Computed values

* Cu9Ag [No. 47], (110) surface plane, 8.3 Å film: HSE06 vacuum work function 4.53 eV
* CuAu-ordered copper aluminum sulfide, Co substitutional on Cu, 1 in 16: r²SCAN total spin magnetic moment of the cell 2 Bohr magnetons, largest atomic spin magnetic moment 1.788 Bohr magnetons
* W2Ta2S7Te [No. 156]: SCAN+rVV10 average DOS within approximately ±0.4 eV of the Fermi level 0.350 states/eV per atom
* Zr2HfSc [No. 62], (001) surface plane, 19.2 Å film: r²SCAN vacuum work function 3.18 eV
* IrMnCrSi [No. 216], (110) surface plane, 4.1 Å film: PBEsol mean distance to the closest neighbouring atom 2.487 Å, slab thickness between the outermost nuclei 2.912 Å, minimum interatomic distance 2.437 Å
* Y2PdAs2 [P63mc], (10-10) surface, 14.7 Å film: v2-sregTM average DOS within approximately ±0.2 eV of the Fermi level 0.253 states/eV per atom
* In4PAsSb2 [No. 121]: r²SCAN lattice constant a 6.314 Å, c lattice constant 12.48 Å
* half-Heusler RhScTe, Ir substitutional on Rh, 1 in 8: r2SCAN+rVV10 substitution energy E_sub 0.58 eV
* HfLaP2 [No. 166], neutral P-site vacancy, 28-atom cell, from the pure elements: PET-OMat-S (machine-learned potential) formation enthalpy 3.42 eV
* Ag2CuAl2 [R3m]: HSEsol average DOS within approximately ±0.4 eV of the Fermi level 0.251 states/eV per atom
* PbSnSr2H12 [No. 148]: SevenNet-l3i5 (machine-learned potential) highest phonon frequency at q = 0 for the cell used in the calculation 1772 cm^-1
* Cu12WZn2 [No. 12]: HSE06 (remark: doubtful: it includes the strain energy of another functional's geometry) E_mix (ref. WCu4 and ZnCu4, both R-3m) 97.72 meV/atom
* YScRhNi [F-43m], Nb substituting for Sc, 1 in 8: rev-vdW-DF2 (remark: doubtful: it includes the strain energy of another functional's geometry) substitution energy E_sub 1.54 eV
* γ-indium monoselenide [No. 160], Li substitutional on In (site 2 of 2), 1 in 14: r2SCAN+D3(BJ) computed max. energy gap near EF 0.380 eV, computed energy of the lowest unoccupied state relative to the highest occupied state 0.000 eV; vs lab value: undoped InSe (γ, R3m): band gap = 1.25 eV (single crystal, 298 K, PL peak energy, exfoliated multilayer flake about 20 nm thick, photoluminescence)
* Ga4PdIr2Ba [No. 166], (11-20) surface plane, 10.6 Å film: optB88-vdW (remark: doubtful: it includes the strain energy of another functional's geometry) surface energy 1.17 J m-2
* TcUC2 [No. 62]: optPBE-vdW average DOS within approximately ±0.4 eV of the Fermi level 1.277 states/eV per atom
* MoTa4 [No. 87], (100) surface plane, 10.9 Å film: PBEsol vacuum work function 4.07 eV
* YNi2Cu4, (101) film, about 8 Å thick (on the ordered crystal's own axes): HSE06 average DOS within approximately ±0.2 eV of the Fermi level 0.394 states/eV per atom
* CrLa3BeS7 [No. 173], neutral interstitial O, 24-atom cell: r²SCAN (remark: not the ground state) total spin magnetic moment of the cell 6 Bohr magnetons, largest atomic spin magnetic moment 2.864 Bohr magnetons
* AcLiSbH [No. 156], neutral Ac self-interstitial, 32-atom cell, from the pure elements: LDA (remark: doubtful: it includes the strain energy of another functional's geometry) formation enthalpy 5.05 eV
* CuCaF6 [No. 148], neutral Ca-site vacancy, 32-atom cell, from the pure elements: HSE06 (remark: doubtful: it includes the strain energy of another functional's geometry) formation enthalpy 13.93 eV
* RhTi2Si2 [No. 12]: LDA (remark: doubtful: it includes the strain energy of another functional's geometry) enthalpy of formation -0.89 eV atom⁻¹
* AlCuCoTa [No. 216], (110) surface plane, 6.3 Å film: PBEsol vacuum work function 4.62 eV
* RhV15 [No. 221], neutral interstitial C, 32-atom cell: HISS average DOS within approximately ±0.4 eV of the Fermi level 0.877 states/eV per atom